Computed values

| compound | case | functional | remark | coating-induced spin moment change of the ferromagnetic slab [μB per molecule] |
|---|---|---|---|---|
| bare (111)-oriented nickel surface | ordered monolayer of the carboxylic acid C7HF5O2 (R-COOH → RCOO* + ½ H2, R = pentafluorophenyl), 3.85 molecules per nm², 2 per cell | rev-vdW-DF2 | not checked against measurements; uncertain by about 0.2 μB | 0.2 |
| bare (0001)-oriented cobalt surface | ordered monolayer of the carboxylic acid C19H38O2 (R-COOH → RCOO* + ½ H2, R = octadecyl), 3.81 molecules per nm², 1 per cell | r2SCAN+rVV10 on rev-vdW-DF2 geometries | not checked against measurements; uncertain by about 0.2 μB | 0.4 |